First-principles data

rhombohedral Al4NPSb2 (R3m)
functional: PBEsol
volume: 21.7 Å^3/atom

tetragonal Hf2ZrNbO8 (hafnium zirconium niobium oxide) (P-4m2), uniaxial strain ε = -0.75% along [110]
functional: r2SCAN
volume: 10.9 Å^3/atom

monoclinic ordered Sc0.25Al0.75N (Cm)
functional: SCAN
volume: 11.3 Å^3/atom

In4S3Se3 (P2/m), +3% biaxial strain in the (001) plane
functional: SevenNet-0+D3(BJ) (machine-learned potential)
volume: 24.7 Å^3/atom